Computed values

We ran ωB97M-V/SMD//B3LYP-D4 on the second intermediate in the aqueous cleavage of the Ti-N bond of Ti(OH)3-NH2 (a cluster model of the oxidised surface of a nitride of Ti) by H2O2 (keeping its O-O bond) (3 further explicit waters, etchant at 1 mol/L, a path on which the metal first binds the new group; at this point: with the bond whole and a new group other than water on the metal) and found that its Ti-N Wiberg bond order (bond to the leaving group) is 0.35, its IAO charge on the central Ti atom is 1.40 e and its partial charge on the leaving nitrogen from intrinsic atomic orbital analysis is -0.80 e.
We ran ωB97M-V/SMD//B3LYP-D4 on the second transition state in the aqueous cleavage of the Ti-N bond of Ti(OH)3-NHTi(OH)3 (a cluster model of the oxidised surface of a nitride of Ti) by H2O2 (keeping its O-O bond) (3 further explicit waters, etchant at 1 mol/L, a path on which the metal first binds the new group; at this point: H transfer) and found that its Ti-N Wiberg bond order (bond to the leaving group) is 0.48, its IAO charge on the central Ti atom is 1.38 e and its partial charge on the leaving nitrogen from intrinsic atomic orbital analysis is -0.96 e.
When the third transition state in the aqueous cleavage of the Ti-N bond of Ti(OOH)(OH)2-NHTi(OH)3 (a cluster model of titanium nitride in peroxide) by H3PO4 (3 further explicit waters, etchant at 1 mol/L, a path on which the metal first binds the new group; at this point: Ti-N breaks) is calculated with ωB97M-V/SMD//B3LYP-D4, the Ti-N Wiberg bond order (bond to the leaving group) is 0.07, the IAO charge on the central Ti atom is 1.49 e and the partial charge on the leaving nitrogen from intrinsic atomic orbital analysis is -0.90 e.
When the first intermediate in the aqueous cleavage of the Ti-N bond of Ti(OOH)(OH)2-NHTi(OH)3 (a cluster model of titanium nitride in peroxide) by HF2⁻ (3 further explicit waters, etchant at 1 mol/L, a path on which the metal first binds the new group; at this point: with the bond whole and a new group other than water on the metal) is calculated with ωB97M-V/SMD//B3LYP-D4, the Ti-N Wiberg bond order (bond to the leaving group) is 0.42, the IAO charge on the central Ti atom is 1.40 e, the partial charge on the leaving nitrogen from intrinsic atomic orbital analysis is -0.94 e and the WBI of the newly formed Ti–F bond is 0.57.